Relaxed structures from a DFT study of interstitial H near the interface of ZrO2/SiO2 on Si(001)

They can include metastable forms and reference structures, such as a clean host or a free molecule. Learned potentials proposed many of the starting structures, and made any amorphous part.

A periodic cell (H9O260Si244Zr66, charge -1), relaxed in HSE06:
579
Lattice="10.8885 10.8885 0 -10.8885 10.8885 0 1.0815 -0.3679 38.1182" pbc="T T T"
O -2.573 8.099 0.234
O -8.036 13.614 0.204
O 2.855 13.609 0.191
Si -1.444 9.266 0.275
Si -6.859 14.738 0.327
Si 4.034 14.731 0.309
O -2.57 18.996 0.266
Si -1.422 20.142 0.305
Si 1.989 7.054 0.391
Si 1.598 12.606 0.436
Si 2.007 17.927 0.39
Si 1.585 1.737 0.455
Si -3.709 6.975 0.509
Si -6.793 9.387 0.459
Si 4.106 9.379 0.459
Si -3.399 12.663 0.547
Si -3.686 17.853 0.542
Si 7.505 12.675 0.598
Si -1.722 14.446 0.63
Si -1.716 3.569 0.653
Si 0.231 8.151 1.563
Si -8.074 10.939 1.65
Si 2.826 10.934 1.648
Si 0.246 19.017 1.576
Si 3.01 5.461 1.741
Si -2.427 10.901 1.724
Si 8.479 10.897 1.744
Si -5.216 13.651 1.673
Si 5.67 13.658 1.685
Si 3.023 16.338 1.74
Si -2.598 5.384 1.817
Si -5.264 8.19 1.779
Si 5.63 8.185 1.785
Si -2.581 16.255 1.832
Si 0.092 2.76 1.898
Si 0.093 13.636 1.868
Si -1.115 6.791 3.011
Si -9.366 9.522 3.026
Si 1.519 9.528 3.02
Si -6.623 12.26 3.001
Si 4.268 12.258 3.004
Si -1.103 17.665 3.024
Si 1.553 4.157 3.1
Si -3.863 9.568 3.071
Si 7.031 9.564 3.078
Si 1.551 15.033 3.085
Si -1.114 1.283 3.225
Si -3.972 4.1 3.182
Si -6.556 6.791 3.152
Si 4.328 6.793 3.153
Si -1.119 12.17 3.204
Si -3.97 14.976 3.181
Si -7.983 8.181 4.413
Si -2.491 8.159 4.392
Si 2.901 8.184 4.41
Si -5.267 10.909 4.41
Si 5.624 10.907 4.412
Si -7.965 13.622 4.402
Si 2.92 13.618 4.398
Si -2.487 19.04 4.395
Si -2.549 2.702 4.464
Si 0.199 5.488 4.462
Si -10.64 10.823 4.523
Si 0.244 10.829 4.512
Si -2.545 13.583 4.461
Si 0.21 16.361 4.466
Si -5.255 5.457 4.56
Si -5.255 16.34 4.554
Si -1.164 4.085 5.796
Si 4.246 4.071 5.83
Si -3.839 6.827 5.824
Si 1.558 6.839 5.804
Si -6.609 9.534 5.786
Si -1.159 9.489 5.817
Si 4.277 9.534 5.784
Si -9.288 12.25 5.809
Si -3.913 12.242 5.805
Si 1.596 12.25 5.806
Si 6.974 12.244 5.807
Si -1.162 14.966 5.797
Si 4.242 14.959 5.826
Si -3.839 17.709 5.823
Si 1.562 17.72 5.805
Si -1.159 20.372 5.822
Si -2.531 10.876 7.138
Si 8.355 10.874 7.137
Si 0.207 2.719 7.153
Si -2.505 5.441 7.188
Si 2.902 5.465 7.157
Si -5.233 8.181 7.162
Si 0.199 8.152 7.19
Si 5.654 8.179 7.158
Si -7.943 10.896 7.185
Si 2.942 10.897 7.182
Si -5.256 13.608 7.167
Si 0.207 13.605 7.156
Si 5.627 13.608 7.165
Si -2.503 16.325 7.186
Si 2.903 16.349 7.161
Si 0.2 19.033 7.191
Si -1.179 1.351 8.495
Si -3.898 4.073 8.52
Si 1.554 4.106 8.511
Si -6.6 6.798 8.514
Si 4.288 6.8 8.514
Si -9.323 9.517 8.521
Si -3.865 9.535 8.526
Si 1.565 9.521 8.524
Si 7.018 9.534 8.525
Si -1.178 12.239 8.501
Si -6.579 12.257 8.549
Si 4.304 12.256 8.549
Si -3.892 14.96 8.525
Si 1.554 14.99 8.516
Si -1.151 6.798 8.56
Si -1.152 17.681 8.562
Si 11.05 10.856 9.849
Si 2.947 2.776 9.859
Si -5.248 5.435 9.886
Si 0.203 5.432 9.908
Si 5.643 5.436 9.886
Si -7.942 8.168 9.883
Si -2.527 8.167 9.905
Si 2.947 8.172 9.883
Si 8.358 8.164 9.903
Si -5.197 10.901 9.894
Si 0.163 10.86 9.856
Si 5.684 10.9 9.895
Si -2.542 13.586 9.884
Si 8.339 13.584 9.875
Si 2.945 13.66 9.867
Si 0.204 16.316 9.913
Si 1.554 1.369 11.09
Si 1.554 12.256 11.106
Si -1.213 4.074 11.215
Si -3.906 6.804 11.243
Si 1.58 6.811 11.241
Si 6.982 6.803 11.248
Si -6.534 9.52 11.22
Si 4.349 9.522 11.228
Si -1.203 14.959 11.231
Si 1.581 17.695 11.244
Si 4.311 4.096 11.295
Si -1.186 9.528 11.291
Si 9.699 9.525 11.286
Si -3.865 12.235 11.313
Si 7.019 12.235 11.311
Si 4.31 14.982 11.298
Si 0.163 2.642 12.448
Si -7.924 10.964 12.414
Si 2.959 10.959 12.435
Si 0.173 13.529 12.476
Si -2.559 5.449 12.598
Si 2.96 5.508 12.63
Si 0.216 8.161 12.605
Si -2.555 16.338 12.605
Si 2.961 16.393 12.636
Si 0.212 19.048 12.6
Si -5.208 8.167 12.659
Si 5.678 8.168 12.664
Si -2.561 10.838 12.726
Si 8.324 10.836 12.72
Si -5.216 13.609 12.681
Si 5.672 13.608 12.685
Si 1.521 4.031 13.718
Si 1.534 14.92 13.749
Si -9.221 9.594 13.751
Si 1.662 9.588 13.78
Si -6.617 12.192 13.945
Si 9.778 12.2 13.945
Si -1.166 6.804 13.951
Si -1.108 12.193 13.966
Si 4.274 12.192 13.955
Si -1.162 17.693 13.961
Si -6.633 6.907 14.076
Si 4.247 6.911 14.081
Si -3.88 14.995 14.054
Si 7.007 15 14.055
Si -3.886 9.465 14.177
Si 7.006 9.464 14.181
Si 2.611 2.51 15.079
Si 0.039 5.167 15.082
Si 2.625 13.394 15.111
Si 0.037 16.054 15.1
Si 0.558 0.172 15.168
Si -2.17 2.951 15.217
Si -7.611 8.766 15.226
Si -5.795 10.393 15.246
Si 0.559 11.055 15.204
Si -2.174 13.835 15.229
Si 5.85 5.751 15.342
Si 3.281 8.772 15.254
Si 5.1 10.394 15.254
Si -5.035 5.754 15.357
Si -2.645 7.834 15.498
Si 8.242 7.83 15.508
O 1.556 1.383 15.611
O 1.557 12.273 15.617
O -1.052 4.07 15.679
O -1.059 14.958 15.688
O -3.826 6.755 15.799
O 7.058 6.751 15.787
H 0.83 5.792 16.163
H 0.816 16.679 16.189
O 3.033 3.337 16.409
O 3.05 14.166 16.471
O 0.342 10.256 16.618
H -5.522 10.821 16.647
O -2.724 13.07 16.562
O 8.172 13.075 16.55
O 0.308 21.114 16.557
O 5.123 5.384 16.749
O 2.517 8.671 16.73
H 5.38 10.824 16.653
O 2.492 19.532 16.686
O 5.126 16.272 16.762
O -1.962 8.1 16.973
O -1.986 18.963 16.999
Si 1.285 20.239 17.534
Si 1.315 9.375 17.594
O -4.416 14.426 17.941
O 6.467 14.413 17.939
Si 2.573 3.391 17.96
O -0.842 5.933 18.008
Si 2.58 14.25 18.02
O -0.848 16.801 18.037
O 1.062 4.006 18.088
Si -3.028 13.601 18.064
Si 7.865 13.606 18.052
O 1.066 14.869 18.114
Si 5.311 4.636 18.16
Si -1.084 7.52 18.226
O 0.358 8.25 18.247
Si 5.314 15.519 18.175
Si -1.09 18.389 18.242
O 0.349 19.123 18.223
O -1.667 3.502 18.505
O -8.264 12.789 18.547
O -1.664 14.369 18.52
O 3.819 4.193 18.644
Si -0.389 4.515 18.668
O -8.934 10.264 18.68
O 2.637 12.788 18.673
O 3.825 15.082 18.671
Si -0.386 15.381 18.691
O 1.996 10.258 18.762
O 7.502 12.4 19.033
O -3.417 12.407 19.051
O -4.947 5.551 19.344
O 5.925 5.57 19.328
Si -8.838 11.647 19.513
Si 2.072 11.63 19.638
O -1.849 7.759 19.655
O -1.82 18.648 19.687
O 0.562 1.246 19.943
O -4.265 10.111 20.048
O 6.659 10.104 20.036
O 0.557 12.082 20.014
O -0.17 4.743 20.238
Si -3.368 11.443 20.339
Si 7.548 11.447 20.328
O -0.172 15.609 20.262
O -1.783 11.116 20.523
O 9.137 11.129 20.522
O -7.92 11.48 20.823
Si -4.518 16.1 20.848
Si -4.511 5.209 20.869
O 2.941 11.478 20.981
Si -0.49 1.024 21.128
O -3.065 4.552 21.132
O -3.07 15.46 21.116
Si -0.526 11.876 21.17
Si -1.656 8.006 21.255
Si -1.66 18.886 21.293
Zr -4.928 8.833 21.391
Zr 5.983 8.832 21.37
O 6.348 6.677 21.548
O -5.598 15.053 21.483
O 5.288 15.08 21.531
O -4.506 6.679 21.557
O -0.458 8.94 21.609
O 3.272 5.771 21.731
O -6.78 8.213 21.675
O -3.818 12.101 21.734
O 7.084 12.104 21.713
O 3.228 16.648 21.747
O -0.51 19.855 21.704
O -0.857 2.407 21.941
Zr -1.17 4.453 21.861
Zr -1.182 15.316 21.875
O 4.139 8.25 21.95
O -0.887 13.276 21.958
O -1.525 6.595 22.11
O -2.997 8.58 22.061
O 7.861 8.565 22.061
O -1.531 17.475 22.138
O 2.873 3.155 22.178
O 1.565 7.683 22.249
Si 3.904 4.377 22.25
O 2.877 14.06 22.299
Si 3.906 15.293 22.308
O 1.566 18.612 22.257
O 0.193 0.297 22.409
Si 3.052 18.116 22.392
Si 3.035 7.186 22.46
O 0.076 11.139 22.484
O 5.355 10.307 22.648
O -5.544 10.3 22.68
Zr -7.693 11.941 22.725
Zr 3.201 11.954 22.916
O 0.419 4.752 23.195
Zr 0.706 9.219 23.207
O 0.377 15.622 23.196
Zr 0.747 20.166 23.21
Zr -3.283 6.683 23.365
O -8.222 10.024 23.378
O 2.588 9.965 23.426
Zr -3.312 17.529 23.38
Zr -4.296 11.749 23.646
Zr 6.546 11.771 23.614
O 4.927 12.883 23.648
O -6.027 12.805 23.685
O 1.67 1.788 23.795
O 1.587 12.684 23.814
O 3.864 4.582 23.903
O -4.398 5.117 23.942
O 3.87 15.56 23.947
O -4.423 15.916 23.913
O -2.011 4.85 23.963
O -2.041 15.773 23.994
O 3.416 18.178 24.048
Zr -0.416 1.527 24.074
O 3.368 7.192 24.117
O 5.885 7.626 24.106
O -4.975 7.685 24.09
Zr -0.464 12.424 24.105
O -2.478 12.912 24.113
O 8.428 12.856 24.104
Zr 1.883 3.795 24.236
Zr 4.448 9.201 24.219
Zr -6.419 9.289 24.339
Zr 1.878 14.703 24.251
Zr -0.409 6.005 24.739
Zr -0.45 16.955 24.696
O 0.581 7.829 24.751
O -2.156 18.365 24.799
O 0.577 18.804 24.78
O -2.115 7.403 24.855
O -0.344 10.605 24.911
O 10.75 10.629 24.876
O -4.513 10.153 24.978
O 6.235 10.152 24.954
Zr 5.038 5.936 25.081
Zr -3.377 14.534 25.141
Zr 7.528 14.507 25.06
Zr 5.034 16.916 25.087
O 3.744 11.294 25.229
O 0.157 3.022 25.359
O -6.963 11.122 25.368
O 0.147 13.946 25.386
O 1.395 16.409 25.403
O 1.419 5.477 25.482
O -4.318 12.584 25.642
O 6.558 12.594 25.652
Zr -6.344 13.116 25.868
O 2.717 3.029 25.994
O 2.745 13.913 25.995
O -5.286 14.922 26.032
O 5.65 15.018 25.99
Zr 2.14 7.294 26.136
O -7.23 8.703 26.118
O 3.689 8.752 26.097
Zr 2.081 18.213 26.104
Zr 4.617 13.166 26.151
O 6.73 6.314 26.411
O -4.244 6.414 26.539
O 8.651 9.79 26.54
O -1.004 5.961 26.648
O 3.776 6.041 26.626
O -1.039 16.953 26.586
O 3.708 16.974 26.655
Zr 8.366 7.637 26.835
Zr 6.834 10.637 26.825
O -2.85 3.71 26.949
Zr -2.447 7.416 26.867
O -2.433 9.611 26.9
Zr -4.175 10.718 26.933
O 1.246 9.115 26.996
Zr 10.591 10.325 26.958
Zr -0.45 10.39 26.963
Zr 3.02 10.449 26.983
O 1.452 11.649 27.024
O -2.869 14.689 27.027
O 1.611 0.73 27.054
O -0.863 1.39 27.21
Zr -7.692 10.41 27.196
O -0.971 12.327 27.186
O 1.437 19.992 27.152
Zr 1.009 2.649 27.288
Zr 0.985 13.596 27.274
O 4.805 11.533 27.515
O -6.162 11.987 27.582
O 6.574 8.845 27.714
O -5.257 9.311 27.849
Zr 6.506 15.674 27.938
Zr -4.301 15.914 28.018
O 1.45 17.489 28.024
O -0.821 18.996 28.008
O 5.078 14.055 28.149
O 1.92 6.859 28.164
O -0.846 7.846 28.175
O -0.476 3.891 28.325
O 7.362 11.927 28.312
O -3.602 12.119 28.285
O -0.432 14.842 28.283
O 2.254 3.804 28.453
Zr 8.926 13.342 28.513
Zr -1.979 13.428 28.539
O 2.341 14.63 28.458
O 4.954 3.886 28.602
Zr 3.455 5.469 28.644
O -2.772 6.036 28.594
Zr 3.186 16.511 28.637
O -2.695 17.134 28.583
Zr -0.711 16.846 28.691
Zr -0.846 5.819 28.918
O 5.269 6.494 28.971
O 2.842 9.644 28.978
O -0.264 10.298 29.037
O 5.224 16.974 28.994
Zr 0.897 8.489 29.113
O 10.734 10.337 29.052
O -7.98 9.923 29.205
H 3.308 18.44 29.232
Zr 0.964 19.452 29.195
Zr -5.497 8.106 29.443
Zr 5.683 12.564 29.386
Zr -5.243 12.892 29.41
O 0.888 1.911 29.549
O 0.911 12.776 29.519
O 7.283 14.302 29.519
Zr 5.813 8.385 29.56
O -3.548 14.415 29.573
O 5.428 10.489 29.909
O 3.74 12.37 30.034
O -7.174 12.629 30.067
O -5.32 10.989 30.183
O 0.158 17.924 30.248
O 0.255 6.936 30.285
O -3.766 8.201 30.347
Zr 2.293 3.065 30.378
O -1.619 12.75 30.407
O 9.245 12.76 30.427
Zr 2.37 13.845 30.368
O 2.88 5.17 30.526
O 2.84 15.983 30.52
O 7.4 8.214 30.588
Zr 3.536 10.339 30.679
Zr -0.017 11.393 30.727
Zr -7.08 10.638 30.829
Zr 10.933 11.389 30.783
O -1.348 4.676 30.939
O 1.026 9.39 31.019
O -1.289 15.485 30.956
O 4.424 8.498 31.085
O 0.888 20.28 31.115
O -6.371 8.664 31.15
O 5.866 13.367 31.417
O -5.054 13.618 31.465
Zr 7.916 14.14 31.529
Zr -2.946 14.219 31.58
O 1.937 0.929 31.829
O 1.959 11.784 31.78
O 1.025 3.792 31.882
Si -3.266 8.451 31.867
O 1.113 14.553 31.892
O -1.753 7.966 32.053
Si 7.722 8.452 32.148
Si -0.348 4.58 32.193
O -3.819 4.933 32.248
O 3.575 14.32 32.209
Si -0.256 15.37 32.166
O 3.453 3.481 32.301
Zr 0.222 7.955 32.273
O -3.456 9.984 32.342
O -3.744 15.916 32.315
Zr 0.265 18.786 32.336
O -1.026 10.96 32.421
O 2.448 18.142 32.419
O -1.713 18.781 32.438
O 2.396 7.281 32.467
O 7.491 10.01 32.486
O 9.906 11.039 32.488
Zr 2.468 5.266 32.642
Zr 2.565 16.102 32.633
O -3.06 12.625 32.744
Si 4.861 13.505 32.694
Si -6.089 13.611 32.704
O 0.27 5.92 32.83
O -4.322 7.609 32.848
O 7.843 12.649 32.822
O 0.394 16.719 32.762
O 3.205 9.885 32.889
O 6.531 7.662 32.999
O -7.669 9.922 32.982
Si -2.522 11.136 33.018
O -6.654 12.094 33.006
Si 8.43 11.184 33.114
O 4.254 12.054 33.108
O 4.757 16.894 33.13
Si -4.484 5.989 33.237
O 4.764 6.008 33.172
Zr -6.822 8.028 33.156
Zr 4.07 8.005 33.16
Si -8.166 11.438 33.214
Si 2.75 11.411 33.169
O -1.115 3.661 33.317
Si 6.405 6.011 33.321
O -1.057 14.498 33.312
O 5.444 14.213 34.048
O 0.194 8.753 34.098
O -5.482 14.256 34.074
O 0.311 19.6 34.157
O 1.908 0.857 34.534
O 1.92 11.706 34.49
O 2.409 5.273 34.604
O -2.715 10.956 34.648
O 2.453 16.123 34.598
O -3.704 5.881 34.67
O 8.267 10.991 34.736
O 7.182 5.883 34.751
Si -0.909 3.485 34.961
O 3.41 7.673 35.028
Si -0.885 14.324 34.952
O 3.425 18.53 35.022
O 0.617 2.945 35.332
O 0.636 13.785 35.337
O -1.667 7.488 35.445
O -2.069 13.356 35.433
O -1.287 4.939 35.545
Si -0.181 8.172 35.543
O 8.806 13.415 35.482
O -1.278 15.776 35.536
O -1.61 18.339 35.486
O 3.482 2.57 35.571
Si 2.424 6.518 35.628
Si 1.968 12.844 35.648
O 3.495 13.431 35.55
Si -5.782 13.712 35.586
Si 5.119 13.69 35.567
Si 2.463 17.361 35.633
Si -0.12 19.016 35.584
Si 1.946 2.009 35.675
Si -2.441 6.088 35.672
Si -3.088 12.12 35.705
O -4.692 12.489 35.705
O 6.212 12.473 35.722
Si -2.404 16.947 35.706
Si 7.823 12.152 35.76
O 0.92 7.051 35.908
O 0.956 17.87 35.95
O -0.13 9.239 36.802
O 5.439 14.678 36.831
O -0.076 20.092 36.834
O -5.452 14.69 36.852
O 1.858 1.291 37.128
O 2.829 5.931 37.094
O 1.893 12.121 37.101
O 2.891 16.783 37.096
O -3.082 6.037 37.167
O -2.745 11.654 37.213
O -3.029 16.887 37.206
O 8.155 11.682 37.263
H -0.144 3.626 37.448
H -5.061 9.594 37.37
H 5.838 9.584 37.37
H -0.149 14.528 37.434
O -6.793 7.888 38.107
O 4.102 7.883 38.107
